Computed values

[LAK on r2SCAN geometries] low-density amorphous InGaZnO4 (4.75 g/cm³), In atom (bonded to 6 O; 2.72 Å from the defect) at interstitial H (charge +1; as a hydroxyl; nearest metals Ga at 2.3 Å, Ga at 2.6 Å, In at 2.7 Å, Ga at 2.9 Å and Ga at 3.1 Å) (remark: such values missed their lab check, which had only other elements; a learned potential made the glass; includes a lasting rearrangement of the glass): indium-115 quadrupolar coupling C_Q = -64 MHz
[transition-state theory on HSE06-D3(BJ)//r2SCAN+rVV10] amorphous SiO2 with 4.1 OH/nm², reaction O-H* + Ru(EtCp)2 → O-Ru(EtCp)* + EtCpH (Ru(EtCp)2 = bis(ethylcyclopentadienyl)ruthenium) at a full inhibitor layer of 1,2,4-triazole (bound by triazole + OH* → C2H2N3* + H2O; 3.4 per nm²), 1.45 nm² cell, gas at 10 Pa (remark: not checked against measurements; from a constrained structure, not a true saddle; one patch of a glass that a learned potential made; the final products' energy is unknown; the slab has a lower form; with estimated vibrations): common logarithm of the net per-site reaction rate in s⁻¹ at 150 °C, competition from other reactions ignored = -70.2, common logarithm of the net per-site reaction rate in s⁻¹ at 250 °C, competition from other reactions ignored = -57.4, common logarithm of the net per-site reaction rate in s⁻¹ at 350 °C, competition from other reactions ignored = -48.7